[HSE06] tetragonal ordered AuIn₀.₅Al₁.₅ in P4̄m2: formation energy = -0.36 eV/atom
[r2SCAN+D3(BJ)-ATM] AuAlF6 in R-3: formation energy = -2.29 eV/atom
[PBEsol] TaAlAg4 in F-43m: formation energy = 0.48 eV/atom
[LDA] tetragonal Ta₄NiAl in I422: formation energy = -0.16 eV/atom
[HSE06] BaLaTi2O5 in P4/mmm (remark: doubtful: it includes the strain energy of another functional's geometry): formation energy = -3.07 eV/atom
[r2SCAN] monoclinic Ba₂BiNbO₆ in C2/m: formation energy = -2.70 eV/atom
[LDA] Cs3KH4 in Pm-3m: formation energy = -0.27 eV/atom
[PET-OMAD-S (machine-learned potential)] tetragonal Al₂Cu in I4₁/amd: formation energy = -0.10 eV/atom; vs measured: Al2Cu (I4/mcm): formation enthalpy = -9.75 kcal/mol (298 K)
[HSE06] Mg6ZnS2Se5 in R3m: formation energy = -1.37 eV/atom
[r2SCAN+SOC] orthorhombic Nb₂WSi₆ in C222: formation energy = -0.43 eV/atom
[PBEsol] C40 VSi2 in P6422: formation energy = -0.59 eV/atom; vs measured: formation enthalpy = -0.434 eV/atom (298 K)
[HSE06] rhombohedral TaSiCSn in R3m: formation energy = 0.75 eV/atom
[r2SCAN] cubic ordered AlSb₀.₇₅As₀.₂₅ in Pm3̄m: formation energy = 0.01 eV/atom
[PBEsol] Cd3SnS3Se in R3m: formation energy = -0.52 eV/atom
[SevenNet-l3i5 (machine-learned potential)] BaSrAuZn in R3m: formation energy = -0.56 eV/atom
[BEEF-vdW] tetragonal Ti₃NbCu₂ in P4/mmm: formation energy = 0.00 eV/atom